Computed values

| formula | space group | system | theory | remark | result |
|---|---|---|---|---|---|
| trigonal Pb2Zr3HfAs2 | P-3m1, no. 164 | ordered P-3m1 structure with 17% unlike-atom pairs | PET-OMat-S (machine-learned potential) | - | G_Hill 29.81 GPa; Young's modulus E in the Hill approximation 80.70 GPa; highest zone-center phonon frequency of the computed cell 255.7 1/cm; configurational energy (P3m1 ordering taken as zero) 0.183 meV per atom; ν (Hill average) 0.354; longitudinal wave speed c_L in a polycrystal 3.785 km s⁻¹ |
| orthorhombic CdCoFe14 | Cmmm, no. 65 | - | PET-OMat-S (machine-learned potential) | - | G_Hill 68.88 GPa; Young's modulus E in the Hill approximation 177.0 GPa; ν (Hill average) 0.285; longitudinal wave speed c_L in a polycrystal 5.290 km s⁻¹; polycrystalline shear wave velocity 2.901 km s⁻¹; Debye characteristic temperature from elastic data 419.6 K |
| Rh3Co2 | Cmmm | - | r2SCAN | doubtful | G_Hill 108.5 GPa; Young's modulus E in the Hill approximation 280.5 GPa; ν (Hill average) 0.293; longitudinal wave speed c_L in a polycrystal 5.811 km s⁻¹; polycrystalline shear wave velocity 3.144 km s⁻¹; Debye characteristic temperature from elastic data 445.3 K |
| trigonal Ni2RhCo7 | P3m1, no. 156 | - | SevenNet-l3i5 (machine-learned potential) | - | G_Hill 69.30 GPa; Young's modulus E in the Hill approximation 186.9 GPa; elastic stiffness coefficient c11 309.6 GPa; elastic stiffness coefficient c12 182.6 GPa; elastic stiffness coefficient c13 128.0 GPa; elastic stiffness coefficient c33 351.5 GPa |